Task: estimate the DFT (r2SCAN) result for hexagonal Pb3HfSiSe7 (space group P63).
Answer: E_form -0.84 eV/atom